Computed values

r²SCAN run on Zn at the Σ9 (114)[1-10] symmetric tilt grain boundary in bcc Mo, substituting on the most open Mo site, one solute atom per 0.84 nm² (remark: this method missed its lab check) finished: segregation energy from a substitutional site in bulk Mo (negative if bound) = -0.42 eV